Calculated properties

NiAl (nickel monoaluminide) [Pm-3m], Nb impurity, chemical potentials bounded by the elemental phases or spontaneous vacancy formation, competing compounds not considered by PBEsol on r2SCAN geometries (remark: the same calculation in r2SCAN missed its lab check; this route is in doubt) -> equilibrium E_a for Ni-vacancy-assisted diffusion from the ground-state site, Ni-rich 6.12 eV, equilibrium activation energy for diffusion by the Al vacancy mechanism, relative to its most stable site (Ni-rich limit) 2.60 eV, equilibrium activation energy for diffusion by the Ni vacancy mechanism, relative to its most stable site (Al-rich limit) 2.77 eV, equilibrium E_a for Al-vacancy-assisted diffusion from the ground-state site, Al-rich 3.72 eV
bare Ti(0001) surface, ordered monolayer of the carboxylic acid C13H26O2 (R-COOH → RCOO* + ½ H2, R = dodecyl), surface density 5.39 molecules per nm², 2 in each cell by optB88-vdW on rev-vdW-DF2 geometries (remark: not checked against measurements; r2SCAN+rVV10's magnetism here may be an artefact; noisy by about 0.05 eV) -> substrate workfunction (WF) before SAM deposition 4.58 eV
RuSi (ruthenium monosilicide) [Pm-3m], fully relaxed (001)[100] shear deformation by RPBE -> true shear stress at a shear strain of 1.4% 0.92 GPa, true shear stress at a shear strain of 3.5% 2.48 GPa, true shear stress at a shear strain of 7% 5.51 GPa, true shear stress at a shear strain of 10.5% 8.81 GPa
Mo3Si [Pm-3n], Re migration by the vacancy mechanism, on Mo's site, paired with a vacancy of Mo by DFT-r2SCAN (remark: not checked against measurements) -> solute–vacancy binding enthalpy at 0 K (positive when the pair is bound) 0.19 eV
h-boron nitride, point defect Be_B, at the measured lattice, charge -1, atom: B with 3 N at 1.40 to 1.47 Å, 2.5 Å from the defect by PBEsol ΔSCF on r2SCAN geometries (remark: such values missed their lab check, which had only other elements) -> change in boron 1s binding energy from its perfect-crystal value -1.36 eV
amorphous indium zinc oxide with an atomic In:Zn ratio of 5:1, H atom (neighbours In at 2.07 Å (which has 5 O), In at 2.15 Å (5 O), In at 2.25 Å (4 O); nearest O at 2.60 and 2.69 Å) at an O vacancy with one H 2.5 Å away (charge 0; as H on metal; the missing O was bonded to 3 In and 1 Zn; the metals nearest to the vacant site are In at 2.0 Å, In at 2.4 Å, In at 2.5 Å, In at 2.5 Å and Zn at 3.7 Å) by LAK on r2SCAN geometries (remark: not checked against measurements; a learned potential made the glass; it may ionize in a larger cell; this form is never the stable one in HSE06) -> A_iso(¹H) 74.2 MHz, ¹H A-tensor principal value (smallest by absolute value) 71.8 MHz, intermediate-magnitude principal value of the ¹H hyperfine tensor 72.9 MHz, principal value of A(¹H) with the largest magnitude 78.1 MHz
adsorbate-free (-111) face of monoclinic-phase ZrO2, band of the C-H stretch of CH3 bonded to N (the higher in wavenumber of 2 such; one mode per cell) at the reacting site after the step SiMe3(NMe2) → SiMe3* + NMe2*, supercell cross-section 1.3 nm² by DFT-PBEsol (remark: the product may have lower forms) -> mean length of the bonds involved in the stretch 1.105 angstrom
amorphous In-Ga-Zn oxide (In:Ga:Zn = 3:2:1), O atom (bonded to 2 In, 1 Ga and 1 Zn; 3.98 Å from the defect) at interstitial H (charge +1; as a hydroxyl; nearest metals In at 2.4 Å, In at 2.6 Å, Ga at 3.0 Å, In at 3.1 Å and In at 3.3 Å) by HSE06 on r2SCAN geometries (remark: such values missed their lab check; a learned potential made the glass) -> ¹⁷O quadrupole coupling constant (C_Q) 2.97 MHz
the gas-phase protolysis MoH3Cl + H2 → MoH4 + HCl by ωB97X-D3(BJ) -> length of the newly formed Mo–H bond in the first product 1.69 angstrom, Mayer's bond order for the new molybdenum-hydrogen bond in the first-listed product 0.98, Mo Hirshfeld charge (first product) 0.55 e, d(H–Cl) of the new bond in the second product 1.28 angstrom, second-product Mayer bond order for the newly created H–Cl bond 0.99
baddeleyite-type hafnium oxide, V_O-S_O complex, defect charge -2, O site with CN = 3, host d(O–Hf) = 2.04–2.14 Å by DFT-r2SCAN (remark: such values missed their lab check, which had only other elements; the frozen core may make Hf's shifts 10 to 20% too large) -> Hf 4f initial-state CLS (binding-energy scale, perfect-crystal reference) of one atom at a distance of 1.8 Å from the defect centre -0.89 eV, Hf 4f initial-state CLS (binding-energy scale, perfect-crystal reference) of one atom at a distance of 2.5 Å from the defect centre -0.81 eV, initial-state Hf 4f BE shift vs. pristine bulk (one atom at 2.6 Å from the defect center, lower-valued of 2 distinct environments there) -0.94 eV, initial-state chemical shift of the hafnium 4f binding energy, referenced to the perfect lattice, for the atom with the higher value of 2 distinct kinds lying 2.6 Å from the centre of the defect -0.47 eV, Hf 4f initial-state CLS (binding-energy scale, perfect-crystal reference) of one atom at a distance of 3.6 Å from the defect centre -0.75 eV, Hf 4f initial-state CLS (binding-energy scale, perfect-crystal reference) of one atom at a distance of 4.2 Å from the defect centre -0.57 eV
clean β-Si3N4(0001) surface, surface Si atom (bonded to 3 N, and to N of the adsorbate; 0.3 Å below the adsorbate-free surface's top heavy atom; one of 3 alike) beside intact adsorbed Ti(NMe2)4, adsorbate coverage of 0.67 per nm² by r2SCAN ΔSCF on r2SCAN+rVV10 geometries (remark: its lab check passed, but had no case like this; the surface is metastable, as it has a lower form; at best metastable, as a reacted form is lower) -> Si 2p3/2 BE (vs. E_vac of the adsorbate-free surface, one-point calibration to experiment) 106.79 eV, Si 2p3/2 CLS relative to the substrate component -0.02 eV, Si 2p3/2 BE shift from the substrate line (initial-state part only) 0.09 eV, final-state contribution to the Si 2p3/2 core-level shift relative to the substrate peak -0.11 eV
near-interface O vacancy complexed with 2 H atoms at Al2SiO5/GaN(0001), depth 0.8 Å in a-Al2SiO5 from interface 1 with the Ga face (0001) of GaN by DFT-HSE06 (remark: one site in one model; the passivant doesn't stay bonded at the defect; its depth differs with its charge; this method missed its lab check) -> (+4/+2) charge transition level above the VBM of GaN 1.32 eV